Simulation summary

r2SCAN meta-GGA run on Sc2CoZn (space group P4/mmm) finished: 3d-projected local density of states at the Fermi level per eV per scandium atom = 0.57, 3d-projected local density of states at the Fermi level per eV per cobalt atom = 0.18, 3d-projected local density of states at the Fermi level per eV per zinc atom = 0.014
r2SCAN meta-GGA run on Cd7P10 (space group Fdd2) finished: r2SCAN gap without SOC = 1.39 eV
r2SCAN meta-GGA run on RbK3(TeO3)2 (space group P321) finished: r2SCAN gap without SOC = 3.81 eV
r2SCAN meta-GGA run on Ni4Rh (space group I4/mmm) finished: ε_2 at 3 eV excluding the intraband (Drude) term = 11, ε_2 at 5 eV excluding the intraband (Drude) term = 4.7
r2SCAN meta-GGA run on La2Pt4AlSn3 (space group P-4m2) finished: ε_2 at 0.5 eV excluding the intraband (Drude) term = 70, ε_2 at 0.75 eV excluding the intraband (Drude) term = 43, ε_2 at 1 eV excluding the intraband (Drude) term = 26, ε_2 at 1.25 eV excluding the intraband (Drude) term = 18, ε_2 at 1.5 eV excluding the intraband (Drude) term = 14, ε_2 at 2 eV excluding the intraband (Drude) term = 11
r2SCAN meta-GGA run on Zr3NbCu2 (space group P4/mmm) finished: electric field gradient V_zz at Nb = 6.28 ×10²¹ V/m², Nb-site field-gradient asymmetry parameter = 0.00, absolute value of the nuclear quadrupole coupling constant of niobium = 48.6 MHz, maximum niobium nuclear quadrupole resonance (NQR) frequency = 8.10 MHz, electric field gradient V_zz at Cu = -1.75 ×10²¹ V/m², Cu-site field-gradient asymmetry parameter = 0.00
r2SCAN meta-GGA run on PaCuSi (space group P6_3/mmc) finished: N(E_F) = 0.42 per eV per atom
r2SCAN+rVV10 run on Ge3As2P (space group C2/m) finished: m_e* at 6° from the ab-plane normal = 0.21 m_0, m_e*[010] = 0.29 m_0, electron m* at 6° relative to the a axis = 0.45 m_0